Cu$_{2}$ZnBr$_{2}$I$_{2}$ in P1, No. 1 by HSE06 -> bulk modulus 20 GPa
BaPbHgO$_{2}$I$_{2}$ in Cm, No. 8 by MACE-MPA-0+D3(BJ) (machine-learned potential) -> bulk modulus 34 GPa
DyCuNiGe2 in I-4m2 by MACE-MPA-0 (machine-learned potential) -> bulk modulus 112 GPa
CaLuSeS in P4mm, No. 99 by SevenNet-0 (machine-learned potential) -> bulk modulus 69 GPa
Li3TaSe4 in I-42m by LDA -> bulk modulus 29 GPa
Ga$_{2}$Al$_{5}$P$_{4}$Bi$_{3}$ in R3m, No. 160 by PBEsol -> bulk modulus 59 GPa
ReFeCoGe in F$\bar{4}$3m, No. 216 by PBEsol -> bulk modulus 253 GPa
aluminium sulphide (Al$_{2}$S$_{3}$) in I4$_{1}$md, No. 109 by PBEsol -> bulk modulus 31 GPa
Pd6TlSb in P4/mmm by PET-OMAD-S (machine-learned potential) -> bulk modulus 162 GPa
Y$_{2}$Ni$_{5}$Si$_{2}$ in P4/mmm, No. 123 by PBEsol -> bulk modulus 138 GPa
MnWB in P4/mbm, No. 127, lattice parameters set to MoWB values by MACE-MPA-0 (machine-learned potential) -> bulk modulus 125 GPa
Zr$_{3}$NbIn$_{2}$C$_{2}$ in P3m1, No. 156 by SevenNet-l3i5 (machine-learned potential) -> bulk modulus 118 GPa
Mn$_{6}$N in P$\bar{3}$1m, No. 162 by SevenNet-l3i5 (machine-learned potential) -> bulk modulus 112 GPa
GaB3N3As in P3m1 by r2SCAN -> bulk modulus 219 GPa
Ti₂TaNbCu₂Al₁₀ in I4/mmm by MACE-MPA-0 (machine-learned potential) -> bulk modulus 143 GPa
PbZn$_{2}$O$_{3}$ in Immm, No. 71, lattice parameters set to BaZn$_{2}$O$_{3}$ values by PBEsol -> bulk modulus 110 GPa
Al$_{4}$CN$_{2}$O in I$\bar{4}$2m, No. 121 by PBEsol -> bulk modulus 180 GPa
AgGa$_{2}$S$_{3}$Cl in Cm, No. 8 by PBEsol -> bulk modulus 32 GPa
MgBeCd$_{2}$Te$_{4}$ in P3m1, No. 156, lattice parameters set to MgBeZn$_{2}$Te$_{4}$ values by PET-MAD-S 1.6 (machine-learned potential) -> bulk modulus 64 GPa
Ti$_{8}$AgAuAl$_{6}$ in I4/mmm, No. 139 by MACE-MPA-0 (machine-learned potential) -> bulk modulus 132 GPa
BaMoBiO6 in P312 by PET-OMat-S (machine-learned potential) -> bulk modulus 71 GPa
Co$_{8}$RhIr in P3m1, No. 156 by SevenNet-0 (machine-learned potential) -> bulk modulus 234 GPa
Nb$_{3}$TeCl$_{7}$ in P3m1, No. 156 by SevenNet-l3i5+D3(BJ) (machine-learned potential) -> bulk modulus 21 GPa
W$_{4}$Mo$_{3}$ in R$\bar{3}$m, No. 166 by r2SCAN -> bulk modulus 300 GPa
Hf6NiGa2 in P-62m by PET-OMat-S (machine-learned potential) -> bulk modulus 115 GPa
Hf$_{4}$Pt$_{3}$Au in Pm, No. 6 by r2SCAN -> bulk modulus 182 GPa
TiCo$_{8}$ in I4/mmm, No. 139 by PET-OMat-S (machine-learned potential) -> bulk modulus 179 GPa
BaAgCrTe$_{3}$ in P2$_{1}$/m, No. 11, FM state by PBEsol -> bulk modulus 41 GPa
SrTlO$_{6}$Br in P312, No. 149, lattice parameters set to SrTlO$_{6}$I values by PBEsol -> bulk modulus 63 GPa
Sc$_{2}$CoIn$_{8}$ in P4/mmm, No. 123 by r2SCAN -> bulk modulus 73 GPa
Pb$_{4}$HgSe$_{5}$ in I4/mmm, No. 139 by GFN1-xTB (tight binding) -> bulk modulus 88 GPa
CdSn4Se5 in I4/mmm by PBEsol -> bulk modulus 55 GPa